DFT results

Crystal  Space group  System  Theory  Result
TaNb2N3  R32, no. 155  -  DFT (PBEsol)  volume 11 Å3/atom
CoCrS2Br2  Pmm2  sheet, 1 layer  DFT (LDA)  energy of cleavage 0.2 J/m2
CaF2-type cobalt disilicide  -  (111) facet, d_slab = 12.3 Å  DFT (PBEsol)  mean nearest-neighbor separation 2.281 Å; z_max − z_min of the slab's atomic positions 10.45 Å; shortest interatomic contact 2.265 Å
wolframite-type zinc tungsten oxide  -  (001) facet, d_slab = 10.0 Å  DFT (PBE)  mean nearest-neighbor separation 1.838 Å; z_max − z_min of the slab's atomic positions 9.616 Å; shortest interatomic contact 1.790 Å